Calculated properties

Crystal; Space group; Case; Theory; Result
ordered PdGe0.5Si0.5; Pmn21; (100) surface, 3.5 Å thin film; PBEsol; "⟨d_NN⟩ 2.331 Å; film thickness measured between the outermost atomic centers 2.434 Å; smallest interatomic separation 2.272 Å"
KNdO2; R-3m; (11-20) surface, 5.4 Å thin film; PBE; "⟨d_NN⟩ 2.384 Å; film thickness measured between the outermost atomic centers 3.831 Å; smallest interatomic separation 2.183 Å"
InAs; -; film, in (110) orientation,, approximately 13 Å thick, with P on the outermost As sites; PBEsol; "⟨d_NN⟩ 2.583 Å; thickness t measured between outermost atomic centres 11.04 Å; nearest-neighbour separation between a substitutional atom and the host film 2.541 Å"
In3AsSb2; P3m1; (11-20) surface, 4.5 Å film; PBEsol; "⟨d_NN⟩ 2.693 Å; film thickness measured between the outermost atomic centers 3.077 Å; smallest interatomic separation 2.595 Å"
HfNbO4; I-4m2; (100) surface, 6.0 Å thin film; PBEsol; "⟨d_NN⟩ 1.945 Å; film thickness measured between the outermost atomic centers 4.979 Å; smallest interatomic separation 1.839 Å"
PdNiGe2; Pmn21; (100) surface, 3.5 Å thin film; PBEsol; "⟨d_NN⟩ 2.441 Å; film thickness measured between the outermost atomic centers 2.691 Å; smallest interatomic separation 2.441 Å"
rhombohedral GeSe; R3m; 2D sheet, 3L; rev-vdW-DF2; "⟨d_NN⟩ 2.588 Å; thickness t measured between outermost atomic centres 9.177 Å; average layer spacing d_avg 3.887 Å"
Mo3SnTe8; Pm; 2D sheet, thickness 1 layer; PBE+D3(BJ); "⟨d_NN⟩ 2.778 Å; thickness t measured between outermost atomic centres 11.30 Å; cell parameter a 3.503 Å; cell parameter along the b axis 6.259 Å"
rock-salt LuS; -; (110) surface, 11.3 Å thin film; PBEsol; "⟨d_NN⟩ 2.615 Å; film thickness measured between the outermost atomic centers 9.557 Å; smallest interatomic separation 2.551 Å"
β-InSe; -; 2D sheet, 3L; r2SCAN+D3(BJ); "⟨d_NN⟩ 2.643 Å; thickness t measured between outermost atomic centres 22.30 Å; average layer spacing d_avg 8.489 Å"
Co; -; film, in (111) orientation,, approximately 8 Å thick, with Fe on the outermost Co sites; PBEsol; "⟨d_NN⟩ 2.439 Å; thickness t measured between outermost atomic centres 6.099 Å; nearest-neighbour separation between a substitutional atom and the host film 2.501 Å"
TiGeSi; Fdd2; (010) surface, 10.8 Å thin film; PBEsol; "⟨d_NN⟩ 2.569 Å; film thickness measured between the outermost atomic centers 8.869 Å; smallest interatomic separation 2.538 Å"
CaCd2P2; P-3m1; (11-20) surface, 4.3 Å film; r2SCAN; "⟨d_NN⟩ 2.626 Å; film thickness measured between the outermost atomic centers 2.304 Å; smallest interatomic separation 2.567 Å"
VCoSi; -; film, in (110) orientation,, thickness ≈ 12 Å, indices referred to the ordered cell, Ti substituted for the outermost Si; PBE; "⟨d_NN⟩ 2.317 Å; thickness t measured between outermost atomic centres 10.32 Å; nearest-neighbour separation between a substitutional atom and the host film 2.388 Å"
Ga8Se7S; Cm; sheet, 1 layer; PBE+D3(BJ); "⟨d_NN⟩ 2.446 Å; thickness t measured between outermost atomic centres 4.860 Å; cell parameter a 7.513 Å"
In2PAs; P213; (001) surface, 11.1 Å film; r2SCAN; "⟨d_NN⟩ 2.539 Å; film thickness measured between the outermost atomic centers 9.685 Å; smallest interatomic separation 2.476 Å"